C5 Y4 (Pbam), B replacing C (site 1 of 3), site fraction 1/20 by AM05 (remark: doubtful: it includes the strain energy of another functional's geometry) → substitution energy 1.1 eV
Ti2Pd5 (C2/c), (001) surface, 3.5 Å film by HSE06 (remark: doubtful: it includes the strain energy of another functional's geometry) → surface energy 1.8 J/m²
(110)-oriented H1 La1 S2 surface (P21/m), 10.1 Å slab by optB88-vdW → electron affinity 1.7 eV
Ga3 In1 S2 Se2 (P-3m1), Ge replacing Ga (next to 1 Ga and 3 Se), site fraction 1/18 by r²SCAN+rVV10 → calculated gap between filled and empty levels 0.000 eV
(001)-oriented ordered Sb2Se1.5Te1.5 surface (Immm), 10.8 Å slab by LDA (remark: doubtful: it includes the strain energy of another functional's geometry) → surface energy 0.3 J/m²
As1 Y1 Zr1, (100) surface slab, thickness t ≈ 8 Å (ordered-cell indices), Tb substitution at the outermost Y sites by PBEsol → mean distance to the nearest neighbour 2.841 Å, height between the outermost atoms 6.318 Å, distance from a replaced site to the nearest atom of the rest of the film 2.929 Å
As1 Lu1 Pt1 (P63/mmc), Si replacing As, 25% Si doping by PBEsol → density of states within about 0.4 eV of the Fermi level 0.385 states/eV per atom
(100)-oriented Mg1 Pb2 S1 Se2 surface (Imm2), 4.1 Å slab by r²SCAN → mean distance to the nearest neighbour 2.593 Å, distance between the film's outermost nuclei 2.452 Å, shortest distance between two atoms 2.377 Å
HfZrCl4 (Pm) by MACE-MPA-0+D3(BJ) (machine-learned potential) (remark: doubtful: it relaxed to a cell whose proportions differ from the given one's by over 8%) → volume 23 Å³ per atom
Mg4IrNiIn2 (P-6m2), Ag substituting for Mg (next to 3 In, 3 Ir, 4 Mg and 1 Ni), 1 in 16 by PBEsol → substitution energy 0.2 eV
MnFe2Ni3 (C2/m), (100) surface, 14.9 Å film by PET-OMat-S (machine-learned potential) → surface energy 2.4 J/m²
(100)-oriented Hf1 Si3 Ta4 surface (I4/mcm), 10.0 Å slab by HSE06 → work function 4.6 eV
pilsenite (Bi4Te3) (R-3m), Lu substituting for Bi (3-fold site), 1 in 16 by PBEsol → substitution energy -0.5 eV
Ge4 Ir1 (C2/c), neutral Ir vacancy, Ir-rich environment, 30 atoms per supercell by PBEsol → formation energy 2.5 eV
Sc3NiZn2 (P4/mmm), (110) surface, 9.1 Å film by HSE06 (remark: doubtful: it includes the strain energy of another functional's geometry) → surface energy 1.4 J/m²
(010)-oriented Al7 Co2 Fe2 surface (C2/m), 11.1 Å slab by PBEsol → magnetic moment 0.3 μB per atom
C1 O4 Si1 (P21), neutral O vacancy (site 2 of 4), 24-atom simulation cell, with respect to the elemental phases by PBEsol → formation energy 4.5 eV
Al6 As6 Ga1 Sb1 (R3m), neutral As vacancy (site 1 of 6), periodic cell with 42 atoms by SCAN → calculated gap between filled and empty levels 0.000 eV
(11-20)-oriented Li1 P1 Sr1 surface (P-6m2), 8.5 Å slab by PBEsol → ionization energy 2.9 eV
Al1 Cs1 Te2 (C2/c) by r²SCAN+D3(BJ) → calculated widest gap near the Fermi level 2.456 eV, calculated gap between filled and empty levels 2.456 eV
PtHg4Cu3 (Pmmm) by SevenNet-0 (machine-learned potential) → formation energy 0.1 eV per atom
Ca4 Ir1 O6 (R-3c), Mo replacing Ir, site fraction 1/4 by r²SCAN → calculated widest gap near the Fermi level 2.264 eV, calculated gap between filled and empty levels 0.000 eV
SrNiSi2, (11-20) film, about 10 Å thick (on the ordered crystal's own axes), with Pd for the outermost Ni by PBEsol → work function 3.5 eV
Fe2 P2 Ta1 V1 (Pmn21) by optB86b-vdW (remark: doubtful: it includes the strain energy of another functional's geometry) → formation energy -0.9 eV per atom
(100)-oriented Al1 V5 surface (Cmmm), 4.3 Å slab by r²SCAN+D3(BJ)-ATM → surface energy 2.8 J/m²
(10-10)-oriented Ba3 Po1 Se2 surface (P-3m1), 16.4 Å slab by r²SCAN → surface energy 0.8 J/m²
(11-20)-oriented Na2 O6 Te1 Zr1 surface (R-3), 11.1 Å slab by PBEsol → electron affinity 4.3 eV
CuMn4GaSe8 (I-4m2), neutral Se vacancy (next to 1 Ga and 3 Mn), 28-atom cell by r²SCAN+rVV10 → density of states within about 0.4 eV of the Fermi level 0.350 states/eV per atom, spin polarisation near the Fermi level 97.69 %, net spin moment of the cell 32 μB, largest spin moment on one atom 4.137 μB
Au2 Ga2 Sb1 (P63/mmc), neutral Sb vacancy, 30-atom simulation cell, with respect to the elemental phases by HSE06 (remark: doubtful: it includes the strain energy of another functional's geometry) → formation energy 0.6 eV
In2 Ir1 Zn1 (P63/mmc), neutral Ir on the In site, 32-atom simulation cell, with respect to the elemental phases by r²SCAN+SOC (remark: doubtful: it includes the strain energy of another functional's geometry) → formation energy 0.5 eV
Ag2 F7 K3 (Ccce), neutral K vacancy (9-fold site), periodic cell with 24 atoms by vdW-DF-cx → density of states within about 0.4 eV of the Fermi level 0.239 states/eV per atom
(001)-oriented Ag3 Au4 In2 surface (C2/m), 8.4 Å slab by TM → work function 4.4 eV